Simulation summary

trigonal La$_2$Pt$_3$Pb$_2$Bi$_2$ [No. 156] / r2SCAN+rVV10 / shear modulus of elasticity 24 GPa / Young's modulus (Y) 65 GPa
Ti2SBr2 [C2/m] / r²SCAN / calculated direct band gap 0.61 eV